Calculated properties

With DFT (r2SCAN), we obtain for Cu substituting for Si at the coincidence interface of tetragonal MoSi2(110) with bcc Ta(110) (most stable site, one solute atom per 1.06 nm², matched at 3:7 surface cells, rotated by 24.7°, Ta strained by 1.4% and -3.1%) (remark: an idealized interface, with no sites tried inside the Ta) a distance between the copper solute and its closest silicon neighbor of 2.45 Å, a distance between the copper solute and its closest molybdenum neighbor of 2.61 Å, a distance between the copper solute and its closest tantalum neighbor of 2.63 Å, a QTAIM charge of the Cu solute of -0.31 e and a Voronoi volume VV of solute Cu of 13.8 Å³.

With DFT (r2SCAN), we obtain for Cu_Mo at the coincidence interface of tetragonal MoSi2(110) with 3C-SiC(111) terminated by Si (lowest-energy site, one solute atom per 0.71 nm², 4:9 surface unit cell match, twist angle 0.1°, SiC strain -2% and -2.3%) (remark: an idealized interface, with no sites tried inside the SiC) a distance between the copper solute and its closest silicon neighbor of 2.39 Å, a distance between the copper solute and its closest molybdenum neighbor of 2.95 Å, a QTAIM charge of the Cu solute of -0.16 e and a Voronoi volume VV of solute Cu of 14.6 Å³.